Simulation summary

Calculations on V4Rh [I4/m] with DFT-r2SCAN yield a min. optical phonon freq. at Γ (imag. as negative) of 173.3 cm⁻¹.
With DFT-PBEsol, we obtain for Co2AlGe2 [No. 164] ((0001) in-plane biaxial strain of -1%) (remark: without LO-TO splitting) a highest phonon wavenumber at q = 0 (without LO–TO splitting) of 373 cm⁻¹.